ZnSiN2 (zinc silicon nitride) in R3m, #160 by PBE0 => calculated lowest direct bandgap 2.820 eV
SrTeSO6 in R3, #146 by rVV10 => volume 21.4 Å3/atom
PbAg2Se2 in P-3m1, #164 by vdW-DF-C09 => volume 24.3 Å3/atom
CaMgSc4In6 in C2/m, #12 by HISS => DOS within ~0.4 eV of E_F 0.488 states/eV per atom, highest Γ-point phonon frequency of the simulation cell 253.3 cm⁻¹, energy of mixing ΔE_mix (reference states: MgSc2In3 and CaSc2In3, both in space group Cmmm) 14.49 meV per atom
TiNbMoCu in F-43m, #216, under biaxial strain of +1% in the (001) plane, other dimensions fixed by HSE06 => calculated bandgap 0.00 eV
SrAl3Si in I4mm, #107 by r2SCAN (remark: doubtful) => DOS within ~0.2 eV of E_F 0.304 states/eV per atom
WAlB4 in P6/mmm, #191 by HSE12s => calculated bandgap 0.00 eV
Y5Co4Cu in P4/mmm, #123 by PBEsol => wavenumber of the lowest-lying optical phonon at the Brillouin zone centre (negative if imaginary) 43.86 cm⁻¹
FeRh2Sn in I4/mmm by HSE06 => calculated bandgap 0.00 eV
MgCdHgSnO4 in Cm, #8 by PET-OMat-S (machine-learned potential) => wavenumber of the lowest-lying optical phonon at the Brillouin zone centre (negative if imaginary) 31.74 cm⁻¹
TiMoNi in I4mm, #107 by AM05 => basal-plane ρλ 9.451 10⁻¹⁶ Ω m², c-axis resistivity–mean free path product 16.04 10⁻¹⁶ Ω m²
Ba2Zn2OSe2F2 in I4/mmm, #139 by PBEsol (remark: without LO-TO splitting) => highest phonon wavenumber at q = 0 (without LO–TO splitting) 341 cm⁻¹